[r2SCAN] monoclinic BBiO₄Sr (space group P2₁/c): high-frequency dielectric constant = 3.81, vibrational part of the static dielectric constant = 11.7, refractive index (RI) = 1.95, refractive index anisotropy (Δn) = 0.122, sub-bandgap reflectance = 0.104, optical polarizability = 11.6 Å³ per formula unit